Simulation summary

formula & symmetry & case & expt. & method & result \\
\hline
EuIr$_{2}$ & Fd-3m & - & - & PBE & largest atomic moment 6.58 μB; magnetisation 1.30 T; size of the spin polarisation at Fermi level 73 %; lead of parallel spins over the best other order 47 meV per magnetic atom \\
VSiP & C2/m & - & - & r2SCAN & density 4.31 g/cm³; energy above competing phases 231 meV/atom; cohesive energy 4.62 eV/atom; states at Fermi level 0.32 per eV per atom \\
UO$_{2}$Cl$_{2}$ & R-3 & - & - & r2SCAN+U & net moment 0.00 μB per atom \\
Li$_{14}$Si$_{5}$ & R3m & - & - & PBE & net moment 0.00 μB per atom \\
chalcopyrite CuGaTe2 & I-42d & - & - & r2SCAN & net moment 0.00 μB per atom \\
AlV2F9 & P-3m1 & - & - & r2SCAN+U & net moment 0.00 μB per atom \\
CsEu$_{2}$Br$_{4}$Cl & I4/mcm & - & - & r2SCAN+rVV10 & density 5.14 g/cm³; energy above competing phases 18 meV/atom; cohesive energy 3.97 eV/atom \\
Ga$_{2}$B$_{3}$P$_{5}$O$_{20}$ & P1 & - & - & r2SCAN & volume 12.1 Å³ per atom \\
CsLuO$_{2}$ & R-3m & - & - & G0W0 from r2SCAN & calculated excess of the least direct gap over the band gap by G0W0, before the exciton 0.35 eV \\
sodium bromate (NaBrO3) & P213 & - & density = 3.321 g/cm³ (cubic, powder, 301 K, X-ray diffraction) & r2SCAN & density 3.38 g/cm³; energy above competing phases 127 meV/atom; cohesive energy 2.80 eV/atom \\
CaNi$_{4}$Cu & P-6m2 & - & - & PBEsol & net moment 0.24 μB per atom \\
Mn$_{2}$VOF$_{5}$ & Pmn2$_{1}$ & - & - & r2SCAN+U & spin polarisation of a current along its best direction 0.0 %; largest altermagnetic splitting 0.00 eV; mean altermagnetic splitting 0.000 eV; lead of the best altermagnetic order over the best other -0.1 meV per magnetic atom \\
Cs2PbF6 & P-3m1 & - & - & PBE & calculated least direct gap 3.62 eV \\
Rb$_{3}$FeF$_{5}$ & P4/mmm & transition: Néel & - & r2SCAN+U fit to orders & mean-field Néel temperature by the fit to orders 103 K; Curie-Weiss temperature by the fit to orders -106 K; magnon bandwidth by the fit to orders 13 meV; magnon speed by the fit to orders 6.0 km/s \\
NbMnP & Pnma & NSP calculation & - & PBE & shear modulus 115 GPa; Young's modulus 299 GPa \\
NaRhS$_{2}$ & P6$_{3}$/mmc & - & - & HSE06 & calculated band gap 2.00 eV \\
AgBiCr$_{4}$O$_{14}$ & I4 & - & - & PBE & calculated band gap 1.95 eV \\
tetragonal BaCoS2 & P4/nmm & kelvin: 600 & - & PBEsol+DMFT at 600 K & magnetic ions' share of the states at the poorer edge of that gap 49 % \\
CsZn2F5 & Fdd2 & - & - & PBE & net moment 0.00 μB per atom \\
TiVO$_{4}$ & P2$_{1}$ & - & - & r2SCAN+U & volume 9.5 Å³ per atom \\
Ti$_{5}$GaSb$_{2}$ & I4/mcm & - & - & r2SCAN & density 6.51 g/cm³; energy above competing phases -43 meV/atom; cohesive energy 4.54 eV/atom; states at Fermi level 0.65 per eV per atom \\
fluorite UO$_{2}$ & - & - & band gap = 1.87 eV (approximate value) & HSE06 & calculated band gap 2.44 eV \\
YbMnB4 & P6/mmm & - & - & r2SCAN & density 7.98 g/cm³; energy above competing phases 165 meV/atom; cohesive energy 5.45 eV/atom; states at Fermi level 0.44 per eV per atom \\
NaGaSe$_{2}$ & Pna2$_{1}$ & NSP calculation & - & PBE & energy of formation -0.85 eV per atom \\